First-principles data

Q: What does HISS give for an As dangling bond (backed by one Al, one Ga and one In) with O in place of the As near the interface of Al2O3 on As-terminated In0.5Ga0.5As(001) (site in In₀.₅Ga₀.₅As, distance to interface 2 = 0.8 Å, lower (001) face with As termination, next to Al₂O₃) (remark: one site in one model; the same calculation in HSE06 missed its lab check)?
A: The 0/-2 trap level above the In₀.₅Ga₀.₅As valence band edge is 0.42 eV.